Ta2AgAl (I4/mmm, #139)
functional: GGA-PBEsol
near-Fermi-level density of states (DOS, window half-width ≈ 0.2 eV): 0.630 states/eV per atom
Hill shear modulus: 44.87 GPa
isotropic Young's modulus in the Voigt–Reuss–Hill (VRH) scheme: 123.9 GPa
stiffness matrix element C11: 200.0 GPa
stiffness matrix element C12: 193.6 GPa
stiffness matrix element C13: 132.9 GPa

ordered Ba0.5Sr0.5Mg2 (F-43m, #216)
functional: r²SCAN
ΔHf: -0.1 eV/atom